Computed values

r²SCAN+rVV10 run on CsBaNbO4 in P2_1/m finished: electron effective mass along the b axis = 0.50 m_e, me* (⊥ bc) = 0.53 m_e, electron effective mass along c = 0.78 m_e
r²SCAN run on V7Ga3H2 in Cmmm finished: unscreened Drude ħω_p = 2.86 eV, minimum Drude plasma frequency over polarization directions = 2.33 eV, first (lowest) plasmon energy = 19.65 eV, plasmonic figure of merit −ε′/ε″ at 633 nm = 0.10, absorptance averaged over the solar spectrum in the opaque limit = 40 %, luminous transmittance of a 10 nm thick film = 20 %